At the r2SCANh level, Sr16Ca7AlVW7O48 (#1) shows a formation energy of -3.04 eV per atom.